Computed values

the aqueous cleavage of the As-O bond of As(OH)2-OAs(OH)2 (a cluster model of the native oxide of a III-V compound of As) by F⁻, 3 further explicit waters, etchant at 1 mol/L, associative path by ωB97M-V/SMD//B3LYP-D4 (remark: this method missed its lab check; the vibrations don't confirm a saddle) → electronic energy of the first transition state (As-F bond formation) relative to the separated reactants -17.8 kJ/mol